With DD-PBE0, we obtain for a-In-Ga-Zn-O (In:Ga:Zn = 2:3:1) containing an H_i defect (Δμ = 0 relative to ½H2, E_F = CBM, sample 6 with 174 atoms) (remark: a learned potential made the glass; not checked against measurements; includes a lasting rearrangement of the glass) a formation energy at the most stable site (charge -1, as a hydroxyl beside two trapped electrons) of -1.03 eV. Calculations on an O vacancy in amorphous In-Ga-Zn oxide (In:Ga:Zn = 1:2:1) (171-atom sample no. 8, Fermi level at the conduction band minimum, against ½O2) with HISS (remark: a learned potential made the glass; not checked against measurements) yield a formation energy at the most stable site (charge 0) of 2.91 eV. Calculations on a-In-Ga-Zn-O (In:Ga:Zn = 3:1:1) containing an H_i defect (Δμ = 0 relative to ½H2, E_F = CBM, sample 5 with 168 atoms) with r²SCAN (remark: a learned potential made the glass; not checked against measurements; includes a lasting rearrangement of the glass) yield a formation energy at the most stable site (charge -1, as a hydroxyl beside two trapped electrons) of 0.12 eV. With HISS, we obtain for H interstitial in an amorphous In-Zn mixed oxide (In:Zn = 1:1 by moles of metal) (Δμ = 0 relative to ½H2, E_F = CBM, sample 2 with 162 atoms) (remark: a learned potential made the glass; not checked against measurements) a formation energy at the most stable site (charge +1) of -1.12 eV and a formation energy at the most stable site (charge -1, counting only the hydride at -1) of 0.52 eV. With DD-PBE0, we obtain for H interstitial in an amorphous In-Ga mixed oxide (In:Ga = 3:1 by moles of metal) (Δμ = 0 relative to ½H2, E_F = CBM, sample 7 with 180 atoms) (remark: a learned potential made the glass; not checked against measurements) a formation energy at the most stable site (charge +1) of -0.97 eV and a formation energy at the most stable site (charge -1, counting only the hydride at -1) of 0.71 eV. Calculations on a-In-Ga-Zn-O (In:Ga:Zn = 4:2:3) containing an H_i defect (Δμ = 0 relative to ½H2, E_F = CBM, sample 1 with 168 atoms) with HSE06 (relaxed in HSE06) (remark: a learned potential made the glass; not checked against measurements) yield a formation energy at the most stable site (charge +1) of -1.25 eV, a formation energy at the most stable site (charge -1, counting only the hydride at -1) of 0.87 eV and a formation energy at the most stable site (charge -1, as a hydroxyl beside two trapped electrons) of 0.76 eV. Calculations on interstitial H in amorphous In-Zn oxide (In:Zn = 2:1) (168-atom sample no. 8, Fermi level at the conduction band minimum, against ½H2) with HSE (remark: a learned potential made the glass; not checked against measurements) yield a formation energy at the most stable site (charge -1, counting only the hydride at -1) of 1.11 eV and a formation energy at the most stable site (charge -1, as a hydroxyl beside two trapped electrons) of 0.43 eV. With HSE, we obtain for O vacancy in a-Ga2O3 (Δμ = 0 relative to ½O2, E_F = CBM, sample 5 with 180 atoms) (remark: a learned potential made the glass; not checked against measurements; corrected for the glass's own relaxation) a formation energy at the most stable site (charge +2) of 3.15 eV and a formation energy at the most stable site (charge 0) of 2.72 eV.